Calculated properties

formula	space group	system	theory	remark	result
sodium at the coincidence interface joining Cu(111) to bcc Ta(110)	-	interfacial solute density of one atom per 0.78 nm², 14:10 surface cells in coincidence at 10.2°, tantalum layer strained by 3.1% and -2.7%	r²SCAN	not checked against measurements; an idealized interface, with no sites tried inside the Ta; the conductor would break within itself first	free-surface segregation energy from a substitutional site in bulk Cu (negative if bound) (solute on the Ta fracture surface) -2.70 eV
gaseous HfClBr2	-	name: dibromochlorohafnium	binary-encounter-Bethe (BEB) theory on G0W0 levels//ωB97X-D3(BJ)	not checked against measurements	total electron-impact ionization cross section at 8 eV 0.00951 Å²; total electron-impact ionization cross section at 10 eV 0.271 Å²; total electron-impact ionization cross section at 12 eV 0.770 Å²; total electron-impact ionization cross section at 15 eV 3.59 Å²; total electron-impact ionization cross section at 20 eV 7.85 Å²; total electron-impact ionization cross section at 30 eV 12.8 Å²
bare GaN(10-10)	-	C atom (bonded to H and 2 C; C-C 1.38 to 1.43 Å) of intact adsorbed Pt(MeCp)Me3, coverage 1.01 per nm²	HSE06 ΔSCF on r²SCAN+rVV10 geometries	its lab check passed, but had no case like this; partly dissociated, with a bond stretched by over 18%; at best metastable, as a reacted form is lower	core-level C 1s binding energy (from the vacuum level of the adsorbate-free surface, calibrated to one measured line) 289.22 eV
4H-silicon carbide	-	missing silicon atom complexed with a substitutional boron impurity at the carbon site, C_h–Si_k site pair, total magnetization 1 μ_B (q = -2) and 0 μ_B (q = -3)	DD-r²SCAN + one-dimensional multiphonon theory with HSE06 coupling	the same atoms are lower as another defect; such values missed their lab check badly, and real capture can be far faster	direct multiphonon capture cross-section at 300 K (electron capture at charge -2) 2.6e-20 cm²
F at a regular Si–Si bond near the interface of SiO2 on Si0.75Ge0.25(001) held at the Si lattice constant by strain	-	distance from interface 1 into the Si0.75Ge0.25: 1.6 Å	r²SCAN	one site in one model; a metastable level in HSE06; its depth differs with its charge; the same calculation in HSE06 missed its lab check	transition level above valence band of Si0.75Ge0.25 (+1/0) 0.50 eV; transition level above valence band of Si0.75Ge0.25 (0/-1) 0.12 eV
Pt(111) clean surface	-	reaction AlCl3 → AlCl2* + Cl* (dissociative adsorption), surface cell area 1.07 nm²	rev-vdW-DF2//r²SCAN+rVV10	not checked against measurements; its electronic state is in doubt	adsorption energy before reaction (negative if bound) -1.75 eV; reaction energy (from the separated reactants to the product) -1.53 eV; reaction energy (from the separated reactants to the product, at the best site found) -1.68 eV
initially bare Cu(111), then modified (added O: 6.1 per nm²)	-	recoil ejection of O from the surface, kick along the outward normal to the O atom, which has 3 O-Cu bonds to the surface and is outermost, 0.66 nm² cell at 0 K	r²SCAN molecular dynamics	this method missed its lab check on differences between elements' cohesive energies; from the kinematics of one elastic head-on hit from behind, so not a sputtering threshold	minimum He ion energy to give the threshold recoil 7.29 eV; minimum Ne ion energy to give the threshold recoil 4.73 eV; minimum Ar ion energy to give the threshold recoil 5.71 eV; minimum Kr ion energy to give the threshold recoil 8.66 eV; minimum Xe ion energy to give the threshold recoil 12.0 eV; minimum electron energy to give the threshold recoil 33.0 keV
gas-phase formation of In(SiHCl2)F2 and HF from InF3 and SiH2Cl2 by silylation	-	-	PW6B95-D3(BJ)//ωB97X-D3(BJ)	not checked against measurements	reaction enthalpy at 298 K -9.4 kJ/mol
amorphous InGaO_x (In/Ga = 3/1)	-	O atom (bonded to 2 In and 2 Ga; 3.80 Å from the defect) at interstitial H (charge +1; as a hydroxyl; nearest metals In at 2.5 Å, In at 2.7 Å, In at 2.9 Å, In at 3.2 Å and In at 3.3 Å)	HSE06 on r²SCAN geometries	such values missed their lab check; a learned potential made the glass	quadrupole coupling C_Q of ¹⁷O 3.41 MHz
clean (001) surface of tetragonal, β-Mo2N-structured W2N	-	ordered monolayer of the thiol C18H38S (R-SH → RS* + ½ H2, R = octadecyl), areal density 3.64 nm⁻², 2-molecule supercell	r²SCAN+rVV10 on rev-vdW-DF2 geometries	this kind of calculation missed its lab check; such changes were mostly too negative	change in work function on coating -0.59 eV
amorphous InZnO_x (In/Zn = 2/1)	-	O atom (bonded to 4 In at 2.19 to 2.28 Å), quenched sample no. 6, free of defects	LAK on r²SCAN geometries	such values missed their lab check; a learned potential made the glass	quadrupole coupling C_Q of ¹⁷O 1.62 MHz
the aqueous cleavage of the Si-O bond of Si(OH)3-OB(OH)3⁻ (a cluster model of borosilicate glass) by HF with HCl	-	3 further explicit waters, etchant at 1 mol/L, its parts already together, associative path	LC-ωPBE-D3(BJ)/SMD//B3LYP-D4	this method missed its lab check	Gibbs energy of the fourth intermediate relative to the separated reactants (adduct, 25 °C) -16.6 kJ/mol; Gibbs energy of the fifth transition state relative to the separated reactants (Si-O breaks, 25 °C) -6.9 kJ/mol; Gibbs energy of the product complex relative to the separated reactants (25 °C) -41.8 kJ/mol
Al3 Pd2	P-3m1, #164	free-standing 1.25 nm diameter [0001] nanowire, 40-atom Al24Pd16 repeat unit	RPBE on rescaled r²SCAN geometries	not checked against measurements	excess energy over the bulk crystal (0 K) 0.415 eV/atom; excess energy per nominal surface area (0 K) 1.27 J/m²
wurtzite GaN doped with 4.17% Cr on the cation sites	-	zero stress, one Ga46Cr2N48 special quasirandom structure (SQS), single-domain	r²SCAN+rVV10	this method missed its lab check; the gap is narrow, which makes responses unsure; uncertain, as one strain is very soft	piezoelectric constant d33 3.1 pm/V; piezoelectric constant d31 -1.5 pm/V; piezoelectric constant d15 -2.7 pm/V
cubic yttrium(III) oxide	Ia-3, #206	substitutional silicon impurity at the yttrium site complexed with a substitutional germanium impurity at the yttrium site, most stable configuration of each charge state	DD-r²SCAN	its two charges lie on unlike sites or axes; not checked against measurements	transition level above valence band (0/-2) 5.79 eV; pressure coefficient of the transition level's height above the valence band (0/-2) 41 meV/GPa; pressure coefficient of the transition level's depth below the conduction band (0/-2) -12 meV/GPa
an O vacancy near the interface of Al2O3 on As-terminated GaAs(001)	-	2.5 Å into the amorphous Al2O3 from interface 1, the upper As-terminated (001) face of GaAs against Al2O3, total charge +1, reaction: H in the O vacancy → the vacancy + H on a nearby anion	HISS + transition-state theory with a kT/h prefactor	one path at one site in one model; the products have a lower arrangement; not checked against measurements	log10 of the zero-point-corrected reverse rate per second (at 125 °C) 4.5; log10 of the zero-point-corrected reverse rate per second (at 400 °C) 8.2
surface reaction Hf(NH)Br3_ads → Hf(NH)Br2_ads + Br_ads on HfN(100), Hf/N termination	-	-	rev-vdW-DF2	this method puts whole depositions too far uphill	reaction energy (each species adsorbed separately) 0.63 eV
bare NiSi(010), in the setting Pnma, whose b is the shortest axis	-	recoil ejection of Si from the surface, kick along the outward normal to the Si atom, which has 4 Si-Ni and 1 Si-Si bonds to the surface and lies 0.01 Å below the highest atom, 1.13 nm² cell at 0 K, one trajectory after a recoil of 7.208 eV	r²SCAN molecular dynamics	-	kinetic energy of the Si along the normal (at 7.75 fs) 6.72 eV; kinetic energy of the Si along the normal (at 15.96 fs) 5.65 eV; kinetic energy of the Si along the normal (at 23.47 fs) 4.54 eV; kinetic energy of the Si along the normal (at 33.77 fs) 3.18 eV; kinetic energy of the Si along the normal (at 45.98 fs) 2.09 eV; kinetic energy of the Si along the normal (at 60.39 fs) 1.36 eV
the aqueous cleavage of the Si-N bond of Si(OH)3-NH2 (a cluster model of silicon nitride) by NH3	-	3 further explicit waters, etchant at 1 mol/L, associative path	LC-ωPBE-D3(BJ)/SMD//B3LYP-D4	this method missed its lab check	Gibbs energy of the reactant complex relative to the separated reactants (25 °C) 16.3 kJ/mol; Gibbs energy of the first transition state relative to the separated reactants (Si-N forms, 25 °C) 52.4 kJ/mol; Gibbs energy of the intermediate relative to the separated reactants (adduct, 25 °C) 28.6 kJ/mol; Gibbs energy of the second transition state relative to the separated reactants (Si-N breaks, 25 °C) 53.6 kJ/mol; Gibbs energy of the product complex relative to the separated reactants (25 °C) 1.1 kJ/mol
Mg1 Se2 Zn1	P-4m2, #115	substitutional tungsten impurity at the zinc site, ordered alloy	DD-RSH-CAM	-	zero phonon line (electron capture at charge +2) 2.15 eV; relaxation energy (electron capture at charge +2) 0.51 eV; mean phonon energy (electron capture at charge +2) 28 meV; lower bound on the Huang Rhys factor (electron capture at charge +2) 18.4; classical barrier to nonradiative capture (electron capture at charge +2) 1.33 eV; emission peak if radiative (electron capture at charge +2) 1.64 eV
amorphous In-Ga-Zn oxide (In:Ga:Zn = 3:2:1)	-	O atom (bonded to 3 In and 1 Ga; 1.53 Å from the defect) at an O vacancy (charge +2; the missing O was bonded to 2 In, 1 Ga and 1 Zn; nearest metals Ga at 2.0 Å, In at 2.1 Å, Zn at 2.2 Å, In at 2.2 Å and In at 3.4 Å)	r²SCAN	not checked against measurements; a learned potential made the glass; without the cell's charged background, about 0.2 eV higher per unit of positive charge; with the core hole its sign may differ	initial-state O 1s binding-energy shift (relative to its element's mean in the defect-free film) 0.04 eV; initial-state O 1s binding-energy shift (relative to the same atom without the defect) 0.13 eV
SiHCl3 adsorbed on hydroxylated wurtzite ZnO(0001), with 5.6 bridging OH per nm²	-	coverage 0.92 per nm², intact	r²SCAN+rVV10	the slab has an unscreened polarization field; at best metastable, as a reacted form is lower in r2SCAN+rVV10; a bond of the surface opens	net Bader charge on the adsorbate 0.02 e; vacuum level shift on adsorption 1.64 eV
Rh(CH2CHCH2)(CO)2(ads) → Rh(CH2CHCH2)(CO)(ads) + CO(ads) on RhAl(110) (Al/Rh termination, Al precoverage 15.8 nm⁻²)	-	1.01 nm² surface supercell	rev-vdW-DF2	the surface itself rearranges	Rh-C distance in the transition state (breaking bond) 2.56 Å; magnitude of the transition state's imaginary frequency (rigid slab) 74 cm-1; zero-point correction to the forward barrier -0.05 eV
cleavage of the Y–O bond by HF in water for the Y(OH)2(H2O)-OY(OH)2(H2O) cluster model of Y2O3	-	pathway with the entering group first bound to the metal, at 1 M etchant with 3 more explicit waters	ωB97M-V/SMD//B3LYP-D4	this method missed its lab check; the change with temperature is unreliable; the metal has fewer neighbors than in many solids, so may react far more easily than its film; the metal may hold too few waters; ωB97M-V's barriers on metals are below measured ones; forms with a further bridge, which can be much lower, were left out	Gibbs energy barrier at 80 °C (largest rise from the reactants or any minimum reached first) 46.4 kJ/mol; log10 of the Eyring rate per bond in s⁻¹ (80 °C, 1 mol/L of etchant) 6.0
rutile stannic oxide	-	substitutional zinc impurity at the tin site complexed with a substitutional nitrogen impurity at the oxygen site, q = 0, S = 1/2, approximately C1 symmetry	DD-PBE0 on HSE06 geometries	-	net spin on all the N atoms 0.69 electrons; net spin on all the O atoms 0.30 electrons; net spin on all the Sn atoms 0.00 electrons; net spin on all the Zn atoms 0.01 electrons
N_O point defect close to the interface of amorphous Al2O3 on amorphous InGaZnO4	-	5.2 Å deep in the a-Al2O3 layer measured from interface 2, bonded to 3 Al	HSE06	one site in one model; one charge is only metastable; a nearby site is lower; a lower state of another sort isn't counted; includes a wider rearrangement of the stack; not converged with the cell's size; an unsure charge correction; this method missed its lab check	transition level above valence band of amorphous InGaZnO4 (+4/+3) 3.02 eV; transition level below conduction band of amorphous InGaZnO4 (+4/+3) -0.40 eV; transition level above valence band of amorphous Al2O3 (+4/+3) 2.71 eV; transition level below conduction band of amorphous Al2O3 (+4/+3) 2.73 eV
Y,Ta:HfO2, orthorhombic Pbcn, 6.25% Y + 6.25% Ta on cation sites	-	Hf28Y2Ta2O64 SQS supercell, one configuration, matched to the polar phase's (001) plane at 0% biaxial strain, own lowest-energy orientation	r²SCAN+rVV10	not checked against measurements	shortest edge of the pseudocubic cell 5.030 Å; middle edge of the pseudocubic cell 5.239 Å; longest edge of the pseudocubic cell 5.622 Å
titanium disilicide (TiSi2)	Fddd, #70	dissolved Ir, rich limits from the elemental reference phases or the onset of spontaneous vacancy formation, neglecting secondary compound phases	optB86b-vdW on r²SCAN geometries	the same calculation in r2SCAN missed its lab check; this route is in doubt	equilibrium activation energy of diffusion by Ti vacancies, from its most stable site (Ti-rich) 8.10 eV; equilibrium activation energy of diffusion by Si vacancies, from its most stable site (Ti-rich) 1.83 eV; equilibrium activation energy of diffusion by Ti vacancies, from its most stable site (Si-rich) 5.80 eV; equilibrium activation energy of diffusion by Si vacancies, from its most stable site (Si-rich) 4.49 eV
N substituting for O at the 180° domain wall on (010) in ferroelectric orthorhombic (Pca2_1) ZrO2	-	DW type: tetragonal pattern conserved with no polar-layer offset, charge: -1, defect position in nonpolar parent cell: (0.25, 0.75, 0.25), site: 3-fold O, DW area per defect: 54 Å²	LDA on r²SCAN+rVV10 geometries	not checked against measurements; the wall slides freely from some places; uncorrected for its images' field, which can attract the wall	binding energy to the wall (positive if they attract) 0.413 eV
beta-silicon nitride	-	substitutional oxygen impurity at the nitrogen site complexed with a substitutional hafnium impurity at the silicon site, charge 0, spin 1/2, on the N site with 3 Si at a mean 1.73 Å, about Cs symmetry, nucleus: O with 2 Si at 1.70 Å and 1 Hf at 2.08 Å, part of the defect, 2.08 Å from the atom with the most spin	DD-PBE0 on HSE06 geometries	this charge is never the stable one	isotropic ¹⁷O hyperfine coupling a 2.92 MHz; axial ¹⁷O hyperfine coupling b (A∥ = a + 2b) -2.18 MHz; quadrupole coupling eQVzz/h of ¹⁷O -5.07 MHz; net spin on the atom (in its Voronoi cell) 0.033 electrons
Σ5 (310)[001] symmetric tilt grain boundary in bcc Mo	-	cutoff 520 eV, 52-site bicrystal, shortest transverse dimension 5.2 Å, GBs spaced 13 Å, strained in tension along the normal at 0 K with transverse lattice vectors frozen	PBEsol	not checked against measurements; usually a few % past an instability	ideal tensile strength (the highest normal stress) 31.3 GPa
the reaction CHCHCHCHCCH* → CHCHCCHCCH* + H* on Ir(100)	-	-	r²SCAN+rVV10//rev-vdW-DF2	not checked against measurements	reaction energy (each species adsorbed separately) -0.19 eV